Computed values

With DFT (PBEsol), we obtain for a CsSrBi(100) slab (space group P4/nmm, tetragonal) (t_film = 11.4 Å) an ionization potential (IP) of 2.89 eV.
Calculations on a LiPoO2Br(001) slab (space group P21/m, monoclinic) (t_film = 21.5 Å) with r2SCAN+D3(BJ)-ATM yield an ionization potential (IP) of 6.00 eV.
With DFT (PBEsol), we obtain for V substituting for Ta (site 2 of 2) in 4Hb-TaSe2 (space group P63/mmc) (25% V) (remark: doubtful) a spin polarisation in the vicinity of the Fermi level of -9.85 % and a net spin magnetic moment per cell of 0.829 μB.
Calculations on Sn2PtSe6 (space group P-31m, trigonal) with rVV10 yield a single-crystal elastic constant C13 of 20.73 GPa, a single-crystal elastic constant C33 of 30.32 GPa, a single-crystal elastic constant C44 of 7.99 GPa and a ν (Hill average) of 0.287.
Calculations on a RuIr4Co3(110) slab (space group P4/mmm, tetragonal) (t_film = 3.7 Å) with r2SCAN+SOC yield a calculated band gap Eg of 0.00 eV.
Calculations on CrMn2Ni (space group P4/mmm) with DFT (PBEsol) (remark: doubtful) yield a lowest optical-branch frequency at the BZ center (negative for an imaginary mode) of 188.8 1/cm.
Calculations on CuInSn (space group R-3m, rhombohedral) with DFT (r2SCAN) yield a D(E) averaged from about 0.4 eV below to about 0.4 eV above EF of 0.353 states/eV per atom.
With DFT (r2SCAN), we obtain for InBiSb (space group P63/mmc) (remark: doubtful: the cell and its end members may not have kept one structure) an energy relative to the composition-weighted average of InBi2 and InSb2 in their P6/mmm forms of -2.129 meV per atom.
With DFT (PBEsol), we obtain for NbPt2 (space group Immm, orthorhombic) a D(E) averaged from about 0.2 eV below to about 0.2 eV above EF of 0.535 states/eV per atom and an avg. Fermi velocity vF of 6.262 10⁵ m/s.
Calculations on Sr2AuCu (space group P21/m) with SOGGA (remark: doubtful: it includes the strain energy of another functional's geometry) yield a heat of formation of -0.32 eV atom⁻¹.
Calculations on Ag2V3S6Se (space group P-62m, hexagonal) with DFT (r2SCAN) yield a heat of formation of -0.84 eV atom⁻¹.
With rSCAN, we obtain for the C_{B} defect in AlB2-type scandium diboride (1/16 substitution) a D(E) averaged from about 0.4 eV below to about 0.4 eV above EF of 0.273 states/eV per atom.